{"formula": "CuAgZn4In2Se8", "sg": "Amm2", "xc": "r2SCAN", "mixing enthalpy with respect to I-42m CuZn2InSe4 and I-42m AgZn2InSe4 [meV/atom]": 4.013}